We ran SevenNet-l3i5 (machine-learned potential) on CaGaIn (No. 194) and found that its lowest optical phonon at the zone centre (negative if imaginary) is 30.82 cm⁻¹.
When La2Ni2O7 (No. 227) is calculated with HISS, the lowest optical phonon at the zone centre (negative if imaginary) is 12.08 cm⁻¹.
We ran DFT-PBEsol on Cs2SiF6 (Fm-3m) and found that its lowest optical phonon at the zone centre (negative if imaginary) is 63.09 cm⁻¹, its mean electronic relative permittivity is 2.059, its long-wavelength refractive index (mean over directions) is 1.435 and its birefringence (extraordinary less ordinary index) is 0.000. When it is measured, the refractive index is 1.391 (cubic, at 589 nm).
We ran MACE-MPA-0 (machine-learned potential) on KRbLa2O4 (No. 187) and found that its lowest optical phonon at the zone centre (negative if imaginary) is 36.27 cm⁻¹.
We ran SevenNet-l3i5 (machine-learned potential) on MnCo8 (No. 139) and found that its lowest optical phonon at the zone centre (negative if imaginary) is 130.9 cm⁻¹.
We ran DFT-r2SCAN on Pd3Ag2Cu2 (No. 12) and found that its lowest optical phonon at the zone centre (negative if imaginary) is 91.50 cm⁻¹.
When NiPtSi4 (P21212) is calculated with DFT-PBEsol, the lowest optical phonon at the zone centre (negative if imaginary) is 67.04 cm⁻¹.
We ran PET-OMAD-S (machine-learned potential) on CoPdS3 (No. 161) and found that its lowest optical phonon at the zone centre (negative if imaginary) is 148.0 cm⁻¹.
When WRh3 (No. 221) is calculated with HSEsol, the lowest optical phonon at the zone centre (negative if imaginary) is 95.85 cm⁻¹.
When ScAlSi2 (No. 164) is calculated with MACE-MPA-0 (machine-learned potential), the lowest optical phonon at the zone centre (negative if imaginary) is 107.7 cm⁻¹.
We ran EAM (force field) on TaW2Cu (No. 225) and found that its lowest optical phonon at the zone centre (negative if imaginary) is 155.9 cm⁻¹.
We ran rVV10 on SbO2IF8 (No. 14) and found that its lowest optical phonon at the zone centre (negative if imaginary) is 35.22 cm⁻¹.
We ran DFT-r2SCAN on Ta4Hf5 (P-3m1) and found that its lowest optical phonon at the zone centre (negative if imaginary) is 20.36 cm⁻¹.
When Al7P4Sb3 (R3) is calculated with PET-OMat-S (machine-learned potential), the lowest optical phonon at the zone centre (negative if imaginary) is 81.09 cm⁻¹.
We ran MACE-MPA-0 (machine-learned potential) on Ag3P (Pm-3m) and found that its lowest optical phonon at the zone centre (negative if imaginary) is -67.84 cm⁻¹.
We ran rigid-ion Morse (force field) on CaSrSc4O8 (No. 162) and found that its lowest optical phonon at the zone centre (negative if imaginary) is -124.3 cm⁻¹.
When W2Co3Ag3 (No. 38) is calculated with PET-OMat-S (machine-learned potential), the lowest optical phonon at the zone centre (negative if imaginary) is 12.97 cm⁻¹.
We ran SevenNet-l3i5 (machine-learned potential) on TaZnAl2 (I-4m2) and found that its lowest optical phonon at the zone centre (negative if imaginary) is 131.7 cm⁻¹.
We ran DFT-PBEsol on dichromium tritelluride (Cr2Te3) (No. 148) and found that its lowest optical phonon at the zone centre (negative if imaginary) is 83.10 cm⁻¹.
When Sc4ZnC2Pb (P-6m2) is calculated with PET-OMAD-S (machine-learned potential), the lowest optical phonon at the zone centre (negative if imaginary) is 40.38 cm⁻¹.
We ran BEEF-vdW on ScTaRuIn (No. 99) and found that its lowest optical phonon at the zone centre (negative if imaginary) is 84.86 cm⁻¹.
When LaNiPd3In (R3m) is calculated with PET-OMat-S (machine-learned potential), the lowest optical phonon at the zone centre (negative if imaginary) is 29.97 cm⁻¹.
We ran MACE-MPA-0 (machine-learned potential) on RhPtAl2 (Fm-3m) and found that its lowest optical phonon at the zone centre (negative if imaginary) is 111.6 cm⁻¹.
We ran SevenNet-l3i5 (machine-learned potential) on Ti4AuZn3 (P4/mmm) and found that its lowest optical phonon at the zone centre (negative if imaginary) is 57.98 cm⁻¹.